| compound | space group | system | method | remark | result |
|---|---|---|---|---|---|
| RuV2 | - | (0001)-oriented slab, approximately 13 Å thick, {111} in cubic notation, with chromium replacing the outermost vanadium | HISS | - | work function φ 4.58 eV |
| Ni5Ta (100) surface | C2/m, No. 12 | slab thickness = 3.8 Å | GGA-PBEsol | - | average DOS within approximately ±0.2 eV of the Fermi level 1.524 states/eV per atom |
| CuPt3 | P4/mmm, No. 123 | - | vdW-DF2 | - | average DOS within approximately ±0.2 eV of the Fermi level 1.390 states/eV per atom; average Fermi velocity 3.314 10⁵ m/s |
| TiCl2 (titanium dichloride) | R3m, No. 160 | - | r2SCAN+rVV10 | - | CBM effective mass 1.21 m_e |
| SrIr6SiAs3 | P-6m2 | neutral Ir vacancy (10-fold site), 33-atom cell, from the pure elements | SCAN+rVV10 | doubtful: it includes the strain energy of another functional's geometry | defect formation energy 0.64 eV |
| CrTa3 | P4/mmm, No. 123 | neutral Ta-site vacancy (13-fold site), supercell size: 32 atoms | r²SCAN | - | average DOS within approximately ±0.4 eV of the Fermi level 1.127 states/eV per atom |
| GeNbTi (100) surface | P4/nmm, No. 129 | slab thickness = 10.8 Å | r²SCAN | - | average DOS within approximately ±0.2 eV of the Fermi level 0.763 states/eV per atom |
| InS6Sb3 | Cmc2_1, No. 36 | nanosheet, thickness 1 layer | HSE06+D3 | - | mean nearest-neighbour distance 2.445 Å; out-of-plane distance between the outermost atoms 6.130 Å; a 6.662 Å; cell length b 11.31 Å |
| In4SbSe3 | I4/mmm | (100) surface, 14.7 Å film | r2SCAN-L | - | average DOS within approximately ±0.2 eV of the Fermi level 0.369 states/eV per atom |
| C4Si3Ti (010) surface | Cm, No. 8 | slab thickness = 6.3 Å | HSEsol | - | calculated E_gap 2.08 eV |
| stannite Cu2HgSnTe4 | - | Hg-site Mg, 1 in every 4 substituted | HSE | - | energy of substitution -1.41 eV |
| scheelite-type CaMoO4 | I41/a | Sn substituting for Ca, 1 in 4 | r2SCAN+rVV10 | - | energy of substitution 5.53 eV |
| FeGe2MnY (100) surface | I-4m2, No. 119 | slab thickness = 3.9 Å | HSE | doubtful: it includes the strain energy of another functional's geometry | surface formation energy 1.50 J m-2 |
| InFeB2O6 | R-3 | Pb substituting for In, 1 in 4 | GGA-PBEsol | not the ground state | calculated E_gap (HOMO-LUMO) 0.000 eV |
| SnV2 (110) surface | I4/mmm, No. 139 | slab thickness = 11.4 Å | DFT-LDA | - | average DOS within approximately ±0.2 eV of the Fermi level 1.218 states/eV per atom |
| HgMgS3Zn (010) surface | Imm2, No. 44 | slab thickness = 4.0 Å | SG4 | - | calculated minimum direct band gap 2.068 eV |
| BCoNSc | P4/nmm, No. 129 | Sc-site In, 1 in every 8 substituted | GGA-PBEsol | - | energy of substitution 5.03 eV |
| CuCNS | P63mc | Te substituting for Cu, 1 in 8 | GGA-PBEsol | - | mean shortest interatomic distance from the doping site 2.136 Å; ΔV_atom/V_atom 4.405 % |
| InLa2Rh2 (100) surface | P4/mbm, No. 127 | slab thickness = 7.6 Å | r²SCAN | - | mean nearest-neighbour distance 2.669 Å; slab thickness between the outermost nuclei 6.686 Å; shortest interatomic contact 2.595 Å |
| fluorite-type PtSn2 (110) surface | - | slab thickness = 11.4 Å | HSE12s+SOC | - | calculated E_gap 0.00 eV |
| CaAlSi | I41md | Sb substituting for Si, 1 in 10 | MS0 | doubtful: it includes the strain energy of another functional's geometry | energy of substitution -0.11 eV |
| AlLuSi | Cmcm, No. 63 | - | GGA-PBEsol | - | average DOS within approximately ±0.4 eV of the Fermi level 0.297 states/eV per atom |
| MoRh2Ti3 (10-10) surface | P-3m1, No. 164 | slab thickness = 7.5 Å | r²SCAN | - | mean nearest-neighbour distance 2.484 Å; slab thickness between the outermost nuclei 6.168 Å; shortest interatomic contact 2.276 Å |
| Ge3O9TiZr2 | P3, No. 143 | Ge-site B (site 2 of 3), 1 in every 9 substituted | DFT-LDA | - | M_tot per cell 1 Bohr magnetons; highest spin magnetic moment among all atomic sites 0.243 Bohr magnetons |
| MgZn3SeTe3 | Pmm2 | - | GGA-PBEsol | - | CBM effective mass 0.11 m_e |
| ScZr2Zn5 | I4/mmm | (100) surface, 4.4 Å film | HISS | - | work function φ 3.94 eV |
| BaInRh2 | R-3m, No. 166 | - | HISS | - | average DOS within approximately ±0.2 eV of the Fermi level 0.582 states/eV per atom; average Fermi velocity 4.827 10⁵ m/s |
| Al2Fe8Si | C2/m, No. 12 | - | N12 | - | calculated E_gap 0.00 eV |
| Al2ScSi | P4/mmm, No. 123 | Al-site Ni, 1 in every 16 substituted | r²SCAN | doubtful: the cell may not be fully relaxed | average DOS within approximately ±0.4 eV of the Fermi level 0.408 states/eV per atom |
| IrScYZn (110) surface | F-43m, No. 216 | slab thickness = 4.7 Å | optB88-vdW | - | average DOS within approximately ±0.2 eV of the Fermi level 1.077 states/eV per atom |
| AuCuNi2Sn4 | P-3m1, No. 164 | Sn-site Cd (next to 3 Cu and 3 Ni), 1 in every 16 substituted | r²SCAN | - | average DOS within approximately ±0.4 eV of the Fermi level 0.438 states/eV per atom |
| MnGaGe | P4/nmm | Zn substituting for Mn, 1 in 8 | GGA-PBEsol | - | average DOS within approximately ±0.4 eV of the Fermi level 0.544 states/eV per atom; spin polarization around the Fermi energy -26.47 %; M_tot per cell 10.68 Bohr magnetons; highest spin magnetic moment among all atomic sites 2.129 Bohr magnetons |